{"compound": "WN2", "space_group": "Fd-3m", "system": "+3.6% biaxial strain in the (001) plane, other dimensions held", "method": "DD-r²SCANH", "theoretical band gap [eV]": 1.00}
{"compound": "CaMgTe2", "space_group": "Cmcm", "method": "PET-OMAD-S+D3(BJ) (machine-learned potential)", "remark": "without LO-TO splitting", "highest phonon wavenumber at q = 0 (without LO–TO splitting) [cm-1]": 285}
{"compound": "AgCu2Sn", "space_group": "Ama2", "method": "PET-MAD-S 1.6 (machine-learned potential)", "bulk modulus K [GPa]": 101}
{"compound": "w-boron monoarsenide", "system": "under an applied pressure of 4 GPa", "method": "DFT-PBEsol", "static relative permittivity": 9.8}